NaSbSe2 (R-3m, rhombohedral) by DD-r2SCANH with spin-orbit coupling → computed bandgap energy 1.19 eV [experiment: NaSbSe2 (Fm-3m): band gap 1.3 eV (298 K, approximate)]
Br6KTa (F-43m, cubic) by r2SCAN+rVV10 → computed bandgap energy 2.02 eV